Q: What does DFT (PBE) give for NbTiO4 [No. 109]?
A: The volume is 11 Å³/atom.

Q: What does r2SCAN meta-GGA give for D023 Al3Hf [No. 139] (under biaxial strain of +2.25% in the (100) plane, other dimensions fixed)?
A: The calculated band gap is 0.0 eV.
As measured, unstrained Al3Hf (I4/mmm) has a band gap of 0 eV (metallic, no gap).

Q: What does DFT-LDA give for zinc-blende GaN [F-43m]?
A: The calculated smallest direct gap is 1.787 eV.
In experiments on GaN (F-43m), the band gap is 3.27 eV (zinc-blende, approximate value).

Task: estimate the r2SCAN meta-GGA result for AlScYN3 [No. 44].
Answer: hole mass (harmonic mean over directions) 0.398 m_e

Task: estimate the rev-vdW-DF2 result for MoWS2Se2 [No. 156].
Answer: density 7.224 g/cm³, mean distance to the nearest neighbour 2.459 Å, lattice constant a 3.235 Å, lattice constant c 12.73 Å and mean distance from the Mo site to its 6 nearest neighbours 2.475 Å

Q: What does DFT (PBE) give for ReCaH9 [No. 194]?
A: The static dielectric constant is 28.

Task: estimate the DFT (PBE) result for Al2InN3 [No. 8] (+1.6% (100) biaxial strain).
Answer: calculated band gap 1.6 eV

Task: estimate the DFT-LDA result for defect chalcopyrite Al2ZnSe4 (under uniaxial strain of -3% in the [001] direction, other dimensions fixed).
Answer: mean electron effective mass 0.17 m_e

Q: What does SevenNet-l3i5 (machine-learned potential) give for ZrMoS8 [P422]?
A: The shear modulus (Hill average) is 25.64 GPa, the Young's modulus (Hill average) is 65.95 GPa, the elastic constant C11 is 88.30 GPa, the elastic constant C12 is 50.46 GPa, the elastic constant C13 is 17.04 GPa and the elastic constant C33 is 116.8 GPa.

Q: What does DFT (PBE) give for GaMg3P [No. 221]?
A: The calculated band gap is 0.0 eV.

Task: estimate the WC result for GeSi3C6 [No. 8].
Answer: density of states within about 0.2 eV of the Fermi level 0.163 states/eV per atom

Task: estimate the CHGNet 0.3.0 (machine-learned potential) result for NiPdGe2 [No. 11] (-3% (010) biaxial strain).
Answer: volume 15 Å³/atom